Simulation summary

rev-vdW-DF2 gives Pt2ZnSn (F-43m) (at 8 GPa) a density of states within about 0.2 eV of the Fermi level of 0.496 states/eV per atom and a mean Fermi velocity of 6.877 10⁵ m/s.